We ran HSE06-D3(BJ)//r2SCAN+rVV10 with a CCSD(T) cluster correction on the etch step (*O)2Si(OH)2 + H2O(g) + H2O(g) → (*O)Si(OH)3 + *OH + H2O(g) (H2O breaking the Si-O back bond, with a second H2O as the proton's relay; once the site has reacted with 1 H2O) on amorphous SiO2 with 4.1 OH per nm² (at the Si that starts bonded to O at 1.61, O at 1.63, O at 1.63 and O at 1.63 Å, whose 1.63 Å bond breaks, 1.45 nm² cell) (remark: r2SCAN+rVV10 missed its lab check on barriers; a barrierless path may exist; one patch of a glass that a learned potential made; one site of one small amorphous model; the surface is metastable, as it has a lower form) and found that its activation barrier relative to the adsorbed reactants is 1.54 eV, its saddle-point energy relative to the separated-reactant asymptote is 0.25 eV and its backward activation energy E$_a$,b (adsorbed products as reference) is 0.92 eV.

We ran HSE06-D3(BJ)//r2SCAN+rVV10 with a ωB97M-V cluster correction on the etch step (*Si)3SiF + HCl(g) → (*Si)2SiClF + *SiH (HCl breaking the Si-Si back bond) on F-terminated Si(111) (one F per surface Si atom) (1.15 nm² slab model) (remark: r2SCAN+rVV10 missed its lab check on barriers) and found that its activation barrier relative to the adsorbed reactants is 2.11 eV, its saddle-point energy relative to the separated-reactant asymptote is 2.01 eV, its reverse barrier height is 2.17 eV and its E$_a$,overall (largest value of later-state energy minus earlier-state energy) is 2.11 eV.